Task: estimate the DFT-r2SCAN result for Mn on Zn's site in wurtzite ZnO (space group P63mc) (charge +1, 4 unpaired electrons).
Answer: distance from Mn to O (the 2 nearest O) 1.90 Å, stretching force constant between Mn and O (the 2 nearest O) 6.7 eV/Å², distance from Mn to O (the 3rd to 4th nearest O) 1.93 Å and stretching force constant between Mn and O (the 3rd to 4th nearest O) 5.0 eV/Å²